First-principles data

| Formula | Symmetry | System | Functional | Local magnetic moment on Pt in the transition state [μ_B] | Defect relaxation volume in the saddle-point configuration [Å3] | Shortest Pt-Al interatomic distance at the saddle point [Å] | Shortest Pt-Ti interatomic distance at the saddle point [Å] |
|---|---|---|---|---|---|---|---|
| Ti2AlN | P63/mmc | interstitial Pt diffusion | r²SCAN | 0 | 14.5 | 2.27 | 2.54 |